Calculated properties

Compound  Space group  Functional  Total-energy difference E − E_Pnma [meV per atom]
anatase-type tin dioxide  -  r2SCAN+D3(BJ)-ATM  -72.98
hexagonal yttrium scandate  P6_3/mmc, No. 194  SevenNet-l3i5 (machine-learned potential)  5.83